Simulation summary

r²SCAN predicts that the (10-10) face of Ti<sub>3</sub>Ir<sub>2</sub>Ge<sub>3</sub> (P-62m, #189) (18.3 Å film) has a workfunction of 4.6 eV. PBEsol+DMFT predicts that an oxygen atom occupying a fluorine lattice site (O<sub>F</sub>) (site 4 of 6) in InCrBF<sub>6</sub> (P1, #1) (16.7% O) has a largest long-lived d-shell local moment in the paramagnetic state of 3.250 μB and a largest instantaneous d-shell moment m<sub>inst</sub> of 3.380 μB. LDA gives the (0 0 1) face of Sc<sub>2</sub>InN<sub>3</sub> (Cmcm, #63) (4.5 Å film) (remark: doubtful: it includes the strain energy of another functional's geometry) a specific surface energy of 1.3 J/m2. r²SCAN predicts that the (0 0 1) face of FeCu<sub>8</sub> (I4/mmm, #139) (3.5 Å film) (remark: not the ground state) has a specific surface energy of 1.8 J/m2. HSE gives a platinum atom occupying a gold lattice site (Pt<sub>Au</sub>) (site 1 of 3) in Ba<sub>3</sub>Au<sub>4</sub> (R-3, #148) (1 in 16) a substitution energy of -0.4 eV. r²SCAN predicts that a (110) film of Fr2Se (about 15 Å thick, with Rb for the outermost Fr) has an ionisation energy of 3.5 eV. vdW-DF-cx predicts that the (1 1 0) face of RuPt (P4/mmm, #123) (5.7 Å film) has a N(E) within ~0.2 eV of E<sub>F</sub> of 1.404 states/eV per atom. HSE predicts that the (10-10) face of Ni<sub>2</sub>AgIn<sub>2</sub> (P-3m1, #164) (11.2 Å film) has a N(E) within ~0.2 eV of E<sub>F</sub> of 0.385 states/eV per atom.